Simulation summary

the gas-phase reaction Co(MeCp)(chd) + NH3 → Co(NH2)(chd) + MeCpH, chd: 1,3-cyclohexadiene / transition-state theory on CCSD(T)//PBE0-D3(BJ) (remark: not checked against measurements; the saddle lies below the separated products; a ground state's spin is unsure; a large T1 diagnostic; the products need a change of spin; the barrier from the reactants' complex may be much higher) / log10 k_eff (s⁻¹) per molecule at 100 Pa co-reactant pressure and 200 °C: -20.9 / log10 k_eff (s⁻¹) per molecule at 100 Pa co-reactant pressure and 300 °C: -16.7 / log10 k_eff (s⁻¹) per molecule at 100 Pa co-reactant pressure and 400 °C: -13.7
AlN, oxygen atom occupying a nitrogen lattice site, charge 0, spin 1/2, about Cs symmetry, nucleus: Al with 4 N at 1.87 to 1.91 Å, 3.11 Å from the atom with the most spin, mean of 2 alike / r²SCAN on HSE06 geometries (remark: this charge is never the stable one) / aluminum-27 nuclear quadrupole coupling eQV_zz/h: 1.93 MHz / site spin magnetisation (Voronoi-cell integration): 0.011 electrons
monolayer GaS on a polar monolayer of CuInP2S6, √3×√3 on 1×1 cells, rotated by 30°, the polar layer strained to fit, the polar layer's dipole towards GaS, which lies on its side with the Cu / rev-vdW-DF2 (remark: not checked against measurements) / interlayer cohesive energy: 17.24 meV Å⁻² / vertical distance between the nearest atomic planes of adjacent layers: 3.110 Å / ΔV (vacuum above minus vacuum below): 0.494 V
one adsorbed Ir atom at a close-packed step edge of Ir(100) / transition-state theory on r²SCAN+rVV10 (remark: this method missed its lab check on barriers) / per-path rate constant for adatom hopping on the terrace at 25 °C: 4.5e-08 s⁻¹ / per-path rate constant for adatom hopping on the terrace at 100 °C: 0.00039 s⁻¹ / per-path rate constant for adatom hopping on the terrace at 250 °C: 12 s⁻¹ / per-path rate constant for adatom hopping on the terrace at 400 °C: 3800 s⁻¹
aqueous [Ga(CH4N2O)(H2O)5]³⁺, octahedral, singlet, ligand bound by 1 carbonyl O; ligand, in any protonation state: urea / B3LYP-D4/C-PCM with no outer waters / maximum harmonic vibrational wavenumber: 3789 cm-1
AlH(CH3)F on Al-terminated RuAl(100) / rev-vdW-DF2 / internal Al-F bond length of the adsorbate: 1.84 Å / internal Al-H bond length of the adsorbate: 1.76 Å
bare (010) surface of NiSi (space group Pnma, b < a and b < c), Cl atom (bonded to Si of the surface) of reacted SiMe2Cl2 (split into C2H6ClSi (on Ni and Si) and Cl (on Si)), θ = 0.89 nm⁻² / r²SCAN ΔSCF on r²SCAN+rVV10 geometries (remark: its lab check passed, but had no case like this; the thin slab distorts; the surface is metastable, as it has a lower form; other products may be lower) / Cl 2p3/2 core-level binding energy relative to EF (calibrated against one experimental peak): 198.79 eV
NiAl (space group Pm-3m), Fe migration by the vacancy mechanism, on Ni's site, paired with a vacancy of Ni / optB86b-vdW on r²SCAN geometries / magnetic moment of Fe in the lowest-energy state: 0.48 Bohr magnetons